Li2ZnSiS2Se2 (C2, No. 5) by GGA-PBEsol -> minimum optical phonon frequency ω_min at the Γ point (imaginary modes negative) 81.57 1/cm, orientationally averaged electronic relative permittivity ε_r,∞ 5.355, n_avg (long-wavelength limit, mean over directions) 2.314
Rb2Ag2SeTe (P-6m2, No. 187), -3% biaxial strain in the (10-10) plane, other dimensions held by r²SCAN -> minimum optical phonon frequency ω_min at the Γ point (imaginary modes negative) 43.97 1/cm